First-principles data

* TaMnFe2Co4As4 (Pm): r²SCAN+rVV10 (remark: doubtful: it includes the strain energy of another functional's geometry) E_f -0.2 eV atom⁻¹
* PtAg2Cu4 (R3m): rev-vdW-DF2 (remark: doubtful: it includes the strain energy of another functional's geometry) E_f 0.0 eV atom⁻¹
* AgHg2GaSe4 (I-42m): HSE E_f -0.4 eV atom⁻¹
* V4CuNi3 (Fmm2): N12 (remark: doubtful: it includes the strain energy of another functional's geometry) E_f 0.0 eV atom⁻¹
* Cd3Hg2SeTe4 (R3m): r²SCAN+D3(BJ)-ATM E_f -0.4 eV atom⁻¹
* Sr2ScAgTe4 (P2/m): optB88-vdW E_f -1.3 eV atom⁻¹
* Ba4Mg4Ag4AlGa3 (R3m): GGA-PBEsol E_f -0.2 eV atom⁻¹
* Nb2Au3 (I4/mmm): r²SCAN E_f -0.1 eV atom⁻¹
* Pd2In3Pb (Fmm2): GGA-PBEsol E_f -0.4 eV atom⁻¹
* RuCo2Ni2RhAl6 (Pmm2): TM (remark: doubtful: it includes the strain energy of another functional's geometry) E_f -0.7 eV atom⁻¹
* Ni6Au2Sn7Pb5 (Pm): HSE (remark: doubtful: it includes the strain energy of another functional's geometry) E_f -0.1 eV atom⁻¹
* Sc8Te11Se (C2): r²SCAN E_f -1.5 eV atom⁻¹